Relaxed structures from a DFT study of the aqueous cleavage of the Sn-O bond of Sn(OH)3-OSn(OH)3 (a cluster model of SnO2) by HF; no further explicit waters

They can include metastable forms and fragments. Learned potentials proposed many of the starting structures.

The reactants' complex (1 F, 7 H, 7 O and 2 Sn atoms, singlet), relaxed in B3LYP-D4 in a continuum of water:
17
pbc="F F F"
O -0.815 0.463 -2.639
Sn 0.54 1.185 -1.394
O 2.248 0.182 -1.351
O 0.945 3.055 -1.89
O -0.094 1.128 0.476
Sn -0.139 -0.337 1.777
O -1.511 -1.597 1.035
O 1.601 -1.228 2.073
O -0.896 0.232 3.504
F -1.974 -1.727 -1.356
H -1.255 -0.319 -2.239
H 2.608 0.035 -2.242
H 0.139 3.547 -2.125
H -1.513 -2.474 1.456
H 2.143 -1.209 1.264
H -0.254 0.745 4.024
H -1.773 -1.681 -0.372
